DFT results

binary-encounter-Bethe (BEB) theory on Hartree-Fock orbitals with an ωB97M-V threshold run on gaseous Ir(CO)(NH3), name: ammine(carbonyl)iridium (remark: not checked against measurements; Hartree-Fock's electronic state may differ from DFT's) finished: total electron-impact ionization cross section at 50 eV = 12.0 Å², total electron-impact ionization cross section at 70 eV = 12.6 Å², total electron-impact ionization cross section at 100 eV = 12.4 Å², total electron-impact ionization cross section at 200 eV = 10.0 Å², total electron-impact ionization cross section at 500 eV = 6.03 Å², total electron-impact ionization cross section at 1000 eV = 3.69 Å²